Computed values

When orthorhombic CaCoRu2B2 (Cmmm) is calculated with DFT-r2SCAN, the magnitude of the Co quadrupole coupling constant is 117 MHz, the highest Co NQR frequency is 24.7 MHz, the zz component of the Ru electric-field-gradient tensor in its principal axis system is 6.76 ×10²¹ V/m², the η of the EFG at Ru is 0.36, the magnitude of the Ru quadrupole coupling constant is 75.2 MHz and the highest Ru NQR frequency is 22.0 MHz. We ran r2SCAN+rVV10 on monoclinic MgIrCl6 (C2) and found that its magnitude of the Ir quadrupole coupling constant is 108 MHz and its highest Ir NQR frequency is 54.6 MHz. When MnPtIrO6 (P-31c) is calculated with r2SCAN+U, the magnitude of the Ir quadrupole coupling constant is 265 MHz and the highest Ir NQR frequency is 132 MHz. We ran DFT-r2SCAN on BaAuAl2 (R3m) and found that its magnitude of the Au quadrupole coupling constant is 351 MHz and its highest Au NQR frequency is 175 MHz. We ran DFT-r2SCAN on hexagonal ZrAu2Zn3 (P6/mmm) and found that its magnitude of the Au quadrupole coupling constant is 138 MHz and its highest Au NQR frequency is 69.0 MHz. When NiIrSi2 (Pmm2) is calculated with DFT-r2SCAN, the magnitude of the Ir quadrupole coupling constant is 267 MHz and the highest Ir NQR frequency is 147 MHz. We ran DFT-r2SCAN on hexagonal Ca2AuAl3 (P63/mmc) and found that its magnitude of the Au quadrupole coupling constant is 9.42 MHz and its highest Au NQR frequency is 4.71 MHz. We ran DFT-r2SCAN on tetragonal Ta2Mn2Ir2GaAl (P-4m2) and found that its magnitude of the Ir quadrupole coupling constant is 49.5 MHz and its highest Ir NQR frequency is 28.1 MHz. When monoclinic NiIr2Ge4 (C2/m) is calculated with DFT-r2SCAN, the magnitude of the Ir quadrupole coupling constant is 277 MHz and the highest Ir NQR frequency is 145 MHz. When monoclinic Li4AlIrO6 (C2) is calculated with DFT-r2SCAN, the magnitude of the Ir quadrupole coupling constant is 531 MHz and the highest Ir NQR frequency is 272 MHz. When tetragonal CrPd6Au (P4/mmm) is calculated with DFT-r2SCAN, the magnitude of the Au quadrupole coupling constant is 30.9 MHz and the highest Au NQR frequency is 15.4 MHz. When tetragonal CaAu2GaAl (I-4m2) is calculated with DFT-r2SCAN, the magnitude of the Au quadrupole coupling constant is 119 MHz and the highest Au NQR frequency is 60.0 MHz.